Computed values

B impurity in the bcc-W Σ3(110) twist GB, best interstitial site found, one segregated atom per 0.85 nm² of boundary plane / r²SCAN (remark: this method missed its lab check) / segregation energy from an interstitial site in bulk W (negative if bound) -1.66 eV